Simulation summary

MoF₅ adsorbed on Mo(110) already carrying 10.7 O adatoms per square nanometre, surface cell area 1.12 nm² by rev-vdW-DF2 (remark: the layer rearranges into a higher form than its reference, and a lower one may exist; an adsorbed state may be short-lived; it may split as it lands; the layer has a lower arrangement that the search missed) => nearest-neighbor distance from adsorbate Mo to surface Mo 2.79 Å, minimum adsorbate–surface F–Mo distance 2.15 Å, longest Mo-F bond length in the adsorbate 2.27 Å